First-principles data

compound & case & theory & remark & C 1s XPS binding energy referred to the vacuum level of the surface before adsorption and calibrated to a single measured peak [eV] \\
\hline
(0001) face of low quartz (α-SiO2), terminated by geminal silanols at 9.7 per nm² & C atom (in C3H10N, which has no bond to the surface; bonded to 3 H and C) of reacted HNEtMe (turned into C3H10N (with H from the slab, with no bond to the surface)), coverage = 0.70/nm2 & r²SCAN ΔSCF on r²SCAN+rVV10 geometries & its lab check passed, but had no case like this; other products may be lower & 291.11 \\